DFT results

formula & space group & system & functional & remark & result \\
\hline
Sc6Te3SeS2 & C2/m & neutral Te vacancy (site 1 of 2), 36-atom cell & GGA-PBEsol & - & DOS within ~0.4 eV of E$_{F}$ 0.523 states/eV per atom \\
Mo$_{7}$V & R$\bar{3}$m, #166 & neutral vanadium antisite on the Mo site (site 2 of 3), 32-atom cell & HSEsol & - & DOS within ~0.4 eV of E$_{F}$ 0.410 states/eV per atom \\
Al$_{2}$Mo$_{5}$Ti & P$\bar{4}$m2, #115 & point defect $\mathrm{Ge_{Al}}$, 1 in 8 & HSEsol & - & DOS within ~0.4 eV of E$_{F}$ 0.397 states/eV per atom \\
ZrY$_{3}$As$_{4}$ & Cmmm, #65 & point defect $\mathrm{Sb_{As}}$ (next to 4 Y and 2 Zr), 1 in 16 & MS0 & - & DOS within ~0.4 eV of E$_{F}$ 0.249 states/eV per atom \\
Zr3AlN2 & P63/mmc & Nb substituting for Zr (6-fold site), 1 in 24 & HSE & - & DOS within ~0.4 eV of E$_{F}$ 0.323 states/eV per atom \\
Zn$_{4}$Au$_{3}$MgBa$_{2}$ & P$\bar{4}$m2, #115 & - & optB88-vdW & - & DOS within ~0.4 eV of E$_{F}$ 0.494 states/eV per atom \\
YZr2Ga9 & P4/mmm & Ti substituting for Zr, 1 in 4 & HSEsol & - & DOS within ~0.4 eV of E$_{F}$ 0.338 states/eV per atom \\
Sn$_{2}$CuPd & P$\bar{3}$m1, #164 & - & GGA-PBEsol & - & DOS within ~0.4 eV of E$_{F}$ 0.338 states/eV per atom \\
tau-AlMn & P4/mmm, #123 & point defect $\mathrm{Sc_{Al}}$, 1 in 16 & HSE & - & DOS within ~0.4 eV of E$_{F}$ 0.428 states/eV per atom; spin polarization near the Fermi level -42.52 %; total magnetic moment per cell 58.93 μB; max. atomic spin moment m$_{s}$ 4.020 μB \\
PdCo$_{3}$Fe$_{4}$ & I4/mmm, #139 & point defect $\mathrm{Ni_{Co}}$ (next to 4 Co and 8 Fe), 1 in 12 & GGA-PBEsol & - & DOS within ~0.4 eV of E$_{F}$ 0.883 states/eV per atom; spin polarization near the Fermi level -56.26 %; total magnetic moment per cell 63.92 μB; max. atomic spin moment m$_{s}$ 2.774 μB \\
Ta$_{2}$Be$_{17}$ & R$\bar{3}$m, #166 & point defect $\mathrm{V_{Ta}}$ (q = 0), 38-atom cell & WC & - & DOS within ~0.4 eV of E$_{F}$ 0.180 states/eV per atom \\
W$_{2}$Nb$_{2}$CN$_{3}$ & P3m1, #156 & - & AM05 & - & DOS within ~0.4 eV of E$_{F}$ 0.273 states/eV per atom \\
1T-HfTe$_{2}$ & P$\bar{3}$m1, #164 & - & BEEF-vdW & doubtful & DOS within ~0.4 eV of E$_{F}$ 0.239 states/eV per atom \\
Zn$_{2}$Au$_{2}$Ti & Cmcm, #63 & point defect $\mathrm{Ti_{Au}}$ (q = 0) (next to 2 Au, 2 Ti and 8 Zn), 30-atom cell & MS0 & - & DOS within ~0.4 eV of E$_{F}$ 0.530 states/eV per atom \\
In$_{3}$CuAg$_{12}$ & P4/mmm, #123 & point defect $\mathrm{V_{In}}$ (q = 0) (site 1 of 2), 32-atom cell & HSE & - & DOS within ~0.4 eV of E$_{F}$ 0.253 states/eV per atom \\
Sn$_{3}$ZnPd$_{4}$La$_{4}$ & Pm, #6 & - & SOGGA & - & DOS within ~0.4 eV of E$_{F}$ 0.632 states/eV per atom \\